DFT results

## hydroxylated (001) surface of monoclinic HfO$_2$ with 7.6 bridging OH groups per nm², band of the bend of OH bonded to two Hf (the 2nd highest in wavenumber of 4 such; one mode per cell) at the reacting site after the step O-H* + MoO2Cl2 → O-MoO2Cl* + HCl, 1.1 nm² per periodic cell
rev-vdW-DF2 results
remark: not checked against measurements; the product may have lower forms
per-cell infrared absorption intensity for light polarized normal to the surface: 0.2 km/mol

## alpha-beryllium monoxide, point defect B$_{Be}$, μ$_{tot}$(q = -1) = 0 μB, μ$_{tot}$(q = -2) = 1 μB
r2SCAN results
remark: it has rearranged away from the named sites; one charge is never the lowest (negative U)
generalised configuration coordinate offset ΔQ between the -1 and -2 charge states: 3.90 amu^½ Å
largest single-atom relaxation between charge states -1 and -2: 0.60 Å

## LiF(100) surface, ligand transfer F* + AlCl(CH3)2 → Cl* + AlF(CH3)2, which hands Cl to a top Li atom (originally bonded to 5 F), 1.18 nm² slab cell
r2SCAN+rVV10 results
remark: this method missed its lab check on barriers; no saddle was found
intrinsic barrier from the adsorbed state: 1.52 eV

## a-InGaZnO (In:Ga:Zn = 3:2:1), O atom (neighbours Ga at 1.92 Å (which has 4 O), Ga at 1.96 Å (4 O), Ga at 1.97 Å (4 O), In at 2.45 Å (6 O); 2.22 Å from the defect) at an O vacancy (charge +2; the missing O was bonded to 1 In and 2 Ga; nearest metals Ga at 1.9 Å, Ga at 2.1 Å, In at 2.1 Å, In at 3.3 Å and Ga at 3.5 Å), broadened by 1 eV, energy scale aligned to the experimental peak of ZnO
r2SCAN with a full core hole results
remark: such values missed their lab check; a learned potential made the glass; includes a lasting rearrangement of the glass
photon energy at which the O K-edge absorption cross section first reaches 0.25 Mb: 532.68 eV
O K-edge XAS centroid (528–548 eV): 538.63 eV
energy position of peak 1 of 4 in the O K-edge X-ray absorption near-edge structure: 534.6 eV
photon energy of O K-edge absorption peak 2 of 4: 537.0 eV
energy position of peak 3 of 4 in the O K-edge absorption spectrum: 543.1 eV
photon energy of the 4th of 4 absorption maxima at the oxygen K edge: 545.8 eV

## amorphous Ga-Zn oxide (Ga:Zn = 5:1), O atom (neighbours Ga at 1.86 Å (which has 4 O), Ga at 1.86 Å (4 O), Ga at 1.97 Å (4 O); 2.4 Å from the defect) at an O vacancy (charge 0; the missing O was bonded to 3 Ga; nearest metals Ga at 1.4 Å, Ga at 1.6 Å, Ga at 2.0 Å, Ga at 2.8 Å and Zn at 3.1 Å)
HSE06 on r2SCAN geometries results
remark: such values missed their lab check; a learned potential made the glass
¹⁷O quadrupolar coupling constant C_Q: 5.96 MHz
quadrupolar asymmetry parameter η$_Q$: 0.88

## fluorinated wurtzite ZnO(0001), with 5.6 bridging F per nm², etch step *ZnF2 + *O + HF(g) + H2O(g) → *ZnF2-F + *O-H + H2O(g), where F is shared with Zn and Zn (HF splitting its H-F bond over ZnF2 and O, with H2O as the proton's relay), 1.08 nm² slab cell
ωB97M-V//r2SCAN+rVV10 results
remark: not checked against measurements; a higher saddle may lie on the way; other bonds change too; the barrier may be largely the molecule's release from another site; the polar slab has an unscreened field
E$_a$,overall (largest rise from any state to a later one, incl. desorption): 1.33 eV

## initially bare α-Al2O3(0001), after replacing 5.1 O per nm² by S, reaction O(surface) + H2S(g) → S(surface) + H2O(g), 1.37 nm² cell
RPA@PBEsol//r2SCAN+rVV10 results
remark: not checked against measurements; a rebuilt layer, which a real surface needn't reach
ΔE$_r$ averaged over coverage from 0 to this value: 0.71 eV

## amorphous gallium zinc oxide with an atomic Ga:Zn ratio of 2:1, O atom (bonded to 2 Ga and 1 Zn at 1.85 to 2.05 Å), non-defective cell, melt-quench realization 3
r2SCAN with semicore states results
remark: such values missed their lab check; a learned potential made the glass; the sign means little, as η is near 1
¹⁷O quadrupolar coupling constant C_Q: -4.77 MHz

## normal Si–O bond close to the interface of HfO$_2$/SiO$_2$ on Si(110), 1.0 Å into the amorphous SiO2 from interface 1, the upper (110) face of Si against SiO2, total charge 0, reaction: among the atoms of Si-O + HF, a step that breaks O-H and F-H and forms O-H, Si-F, O-Hf and Si-F
HISS results
remark: one path at one site in one model; an end point may not be fully relaxed; not checked against measurements
energy of reaction (final minus initial state): 0.53 eV

## glassy Ga$_2$O$_3$, Ga atom (bonded to 4 O; 3.35 Å from the defect) at an O vacancy (charge 0; the missing O was bonded to 3 Ga; nearest metals Ga at 1.4 Å, Ga at 1.5 Å, Ga at 2.8 Å, Ga at 3.2 Å and Ga at 3.3 Å)
r2SCAN results
remark: not checked against measurements; a learned potential made the glass; with the core hole its sign may differ
initial-state gallium 1s core-electron binding energy minus its mean value in the film without defects: 0.56 eV
initial-state gallium 1s core-electron binding energy minus that of the same atom without the defect: 0.17 eV

## gas-phase protolysis Ru(acac)3 + HI → Ru(acac)2I + Hacac, Hacac: acetylacetone (enol), acac: acetylacetonate
ωB97X-D3(BJ) results
newly formed Ru–I bond distance in product 1: 2.54 Å
MBO of the newly formed Ru–I bond in product 1: 1.15
Hirshfeld stockholder charge on the first product's ruthenium atom: 0.51 e
length of the new hydrogen–oxygen bond in the second reaction product: 1.01 Å
Mayer bond index for the H-O bond formed in the second product: 0.86

## clean InP(110) surface, C atom (bonded to 3 H and N; one of 8 alike) of intact adsorbed Hf(NMe2)4, coverage 0.68 × 10¹⁴ cm⁻²
HSE06 ΔSCF on r2SCAN+rVV10 geometries results
remark: its lab check passed, but had no case like this
C 1s binding energy (referenced to the vacuum level of the adsorbate-free surface, calibrated to one measured line): 290.39 eV

## silver at the symmetric [001] tilt boundary Σ13 (510) of bcc molybdenum, replacing Mo, 3.95 solute atoms per nm²
r2SCAN + Landauer transport results
remark: this method missed its lab check on pure metals' clean boundaries; may not be converged
segregation-induced change in GB specific resistance: 0.454 fΩ m²
area-specific resistance: 1.04 fΩ m²
R̄: 56.3 %
areal Landauer conductance: 0.5401 ×10¹⁵ S/m²

## H-covered Ru(0001) (θ = 1 ML, fcc sites), N atom (in C8H22N2Si; bonded to H, C and Si) of reacted SiH2(NHtBu)2 (turned into C8H23N2Si (with H from the slab, on Ru)), coverage 0.63 × 10¹⁴ cm⁻²
r2SCAN on r2SCAN+rVV10 geometries results
remark: other products may be lower
Bader charge on N in the ground state: -1.58 e
Bader atomic charge q(N) in the core-hole final state, hole charge counted: -1.39 e
increase in the adsorbate's Bader electron population with the core hole (an overestimate of the charge transfer): 0.51

## free-standing (010) slab of nonpolar orthorhombic (Pbcn) ZrO$_2$ with 6 cation layers, indexed in a 5.0 × 5.6 × 5.2 Å basis, double-sided H$_2$O adsorption, 1 per side per 26 Å² cell
one-shot HSE06 on r2SCAN+rVV10 orbitals and geometries results
remark: not checked against measurements; the Pbcn crystal isn't quite a minimum; it may have no barrier to the lower form; only metastable
E$_{form}$ from bulk monoclinic P21/c and free molecular H$_2$O at 0 K: 247.3 meV per cation

## GaN(0001) slab with a mixed top termination of 75% Ga–NH$_2$ and 25% Ga–NH$_3$, C atom (in C2H3O2, which has no bond to the surface; bonded to 3 H and C) of reacted acetic acid (split into C2H3O2 (with no bond to the surface) and H (on N)), coverage 0.95 × 10¹⁴ cm⁻²
r2SCAN ΔSCF on r2SCAN+rVV10 geometries results
remark: not checked against measurements; the slab has an unscreened polarization field; other products may be lower
ΔE$_B$(C 1s) relative to C coordinated by 3 H and one C in AcOH gas: -2.71 eV
ΔBE_initial-state(C 1s) vs. C bonded to 3 H and C in AcOH(g): -1.58 eV
final-state contribution to the C 1s core-level shift relative to C bonded to 3 H and C in gas-phase AcOH: -1.13 eV